DFT results

- AlN [F-43m], Se substitutional on N, substitution level 1/27: PBEsol lattice parameter a 4.420 Å, mean dopant-site bond length (CN = 4) 2.272 Å, change in average atomic volume 2.930 %
- HfTe2 [Fd-3m], (001) surface, 11.3 Å film: r2SCAN calculated bandgap 0.30 eV
- Rb₄STe [R-3m]: SCAN calculated width of the largest electronic gap close to EF 2.094 eV, calculated highest occupied to lowest unoccupied eigenvalue gap 2.094 eV
- Ga2TeS, sheet: PET-OMAD-S+D3(BJ) (machine-learned potential) in-plane ⟨Y2D⟩ 59.61 N/m
- Nb₂WCN₂(010) surface [Amm2], 4.4 Å thick film: PBEsol surface energy per unit area 3.24 J/m²
- Y₂ScGaN₄(11-20) surface [R3m], 6.6 Å thick film: PBE (remark: doubtful: it includes the strain energy of another functional's geometry) surface energy per unit area 1.66 J/m²
- MoSeTe [P2₁/m]: LDA electronic DOS in a window of about ±0.4 eV centered on the Fermi energy 0.364 states/eV per atom
- Cd5ZnS3Se3 [P3m1], neutral Li interstitial, 48-atom cell: PBE+D3(BJ) calculated width of the largest electronic gap close to EF 0.791 eV, calculated highest occupied to lowest unoccupied eigenvalue gap 0.000 eV